Computed values

At the LC-ωPBE-D3(BJ)/SMD//B3LYP-D4 level, Si-Si bond cleavage in SiH2(OH)-SiH3 (a cluster model of silicon) by OH⁻ in aqueous solution (microsolvated by 3 extra waters, 1 mol/L etchant, associative route) (remark: this method missed its lab check; the change with temperature is unreliable) shows a per-bond log10 TST rate (rate in s⁻¹) for 1 M etchant at T = 80 °C of 4.2.